DFT results

Re at the Σ9 symmetric tilt boundary with GB plane (114) and tilt axis [1-10] in bcc Mo, one solute atom per 0.84 nm²
functional: r²SCAN
remark: only its sign was checked against measurements
Rice-Wang change in the work of separation per solute atom (negative if embrittling) (solute left where the cleavage finds it): 0.72 eV
change in the work of separation per area (solute left where the cleavage finds it): 0.14 J/m²

H at the Σ13 (431)[-111] symmetric tilt grain boundary in fcc Cu, one solute atom per 0.98 nm²
functional: r²SCAN
remark: only its sign was checked against measurements
Rice-Wang change in the work of separation per solute atom (negative if embrittling) (solute at its most stable site on either fracture surface): -0.59 eV
change in the work of separation per area (solute at its most stable site on either fracture surface): -0.10 J/m²